## CaPd2Si3 [C2/m]
r²SCAN results
interband imaginary permittivity ε″ at 0.5 eV: 83
interband imaginary permittivity ε″ at 0.75 eV: 53
interband imaginary permittivity ε″ at 1 eV: 36
interband imaginary permittivity ε″ at 1.25 eV: 24
interband imaginary permittivity ε″ at 1.5 eV: 21
interband imaginary permittivity ε″ at 2 eV: 17